First-principles data

Crystal, Space group, Functional, Result
C30H20Cu4N2O16, P-1, r2SCAN+rVV10, magnetic moment per atom 0.0 μ_B/atom
Rb2KAgCl4, Cmcm, r2SCAN+rVV10, 3p orbital population per Cl atom (occupied states) 5.7; VBM-referenced center of mass of the occupied Cl 3p partial DOS -1.41 eV
ScMgTi2N, P4/mmm, DFT (r2SCAN), average volume of scandium atoms by Bader partitioning 12.9 Å³; average volume of magnesium atoms by Bader partitioning 6.9 Å³; average volume of titanium atoms by Bader partitioning 22.5 Å³; average volume of nitrogen atoms by Bader partitioning 14.1 Å³
ordered Sr0.625Ca0.375, P4/mmm, DFT (r2SCAN), average volume of strontium atoms by Bader partitioning 41.9 Å³; average volume of calcium atoms by Bader partitioning 67.3 Å³